Simulation summary

## CdGaAlS4 (I-4), gap: G0W0, wavelength: 589, thickness: 500
r²SCAN with independent particles and G0W0's gap results
variation of the optical absorption onset with polarisation: 0.02 eV
optical absorption coefficient α at 589 nm: 0.00 per μm
theoretical maximum solar cell efficiency for a film 500 nm thick: 0.0 %
high-frequency dielectric constant ε∞ in the independent-particle approximation: 4.72
Abbe number Vd: 23.0

## hafnium dioxide (P42/nmc), gap: HSE06, wavelength: 589, thickness: 500
r²SCAN with independent particles and HSE06's gap results
variation of the optical absorption onset with polarisation: 0.40 eV
optical absorption coefficient α at 589 nm: 0.00 per μm
theoretical maximum solar cell efficiency for a film 500 nm thick: 0.0 %
high-frequency dielectric constant ε∞ in the independent-particle approximation: 4.42
Abbe number Vd: 50.2
measured: HfO2 (phase not stated): electronic permittivity 4 (refractive index squared)